At the r2SCAN level, Zr2TiNiPd3As4 [Pm] shows a bulk elastic modulus of 137 GPa.
According to r2SCAN, TaVSi4 [P2] has a free-carrier plasma frequency of 2.85 eV, an RMS Fermi velocity of 3.22 ×10⁵ m/s, a figure of merit ρ_0λ of 23.0 ×10⁻¹⁶ Ω m², a lowest Drude plasma frequency of 2.38 eV, a maximum plasma frequency of 3.56 eV and a ρ_0λ along the best axis of 22.0 ×10⁻¹⁶ Ω m².
At the r2SCAN+rVV10 level, Rb2LiInP2 [Ibam] shows a V_zz at the P nucleus of -5.40 ×10²¹ V/m² and a P quadrupolar asymmetry parameter η_Q of 0.10.
According to r2SCAN+SOC, CuAt [I4/m] has an energy separation of the spin-split valence bands of 0.00 meV, an α (VB spin splitting) of 0.00 eV Å, a spin-splitting energy ΔE (CB) of 0.00 meV and a linear spin-splitting coefficient of the conduction band of 0.00 eV Å.
According to r2SCAN+U+rVV10, CsPb2VBr8 [P-1] has a DOS effective mass m_d* of the conduction band of 9.4 m0, an effective conduction band density of states (300 K) of 7.2e+20 cm⁻³, an energy difference from the first conduction band to the next with the same spin of 1.01 eV, a hole effective mass of 4.7 m0, a hole density-of-states effective mass of 5.0 m0 and an effective density of states for holes at T = 300 K of 2.8e+20 cm⁻³.
At the r2SCAN level, CuScSnS4 [Imma] shows an occupation n_3p per S atom of 4.8 and a centre of gravity of the occupied S 3p states with respect to the top of the valence band of -3.12 eV.
At the r2SCAN+U level, MnP3O9 [Pccn] shows an occupation n_3d per Mn atom of 4.8, a centre of gravity of the occupied Mn 3d states with respect to the top of the valence band of -3.52 eV, an occupation n_3p per P atom of 1.0, a centre of gravity of the occupied P 3p states with respect to the top of the valence band of -6.25 eV, an occupation n_2p per O atom of 4.9 and a centre of gravity of the occupied O 2p states with respect to the top of the valence band of -3.73 eV.
According to r2SCAN, Mg2Co5SiB2 [P4/mbm] has an elastic stiffness C11 of 368 GPa, an elastic stiffness C12 of 132 GPa, an elastic stiffness C13 of 117 GPa, an elastic stiffness C33 of 414 GPa, an elastic stiffness C44 of 138 GPa and an elastic stiffness C66 of 129 GPa.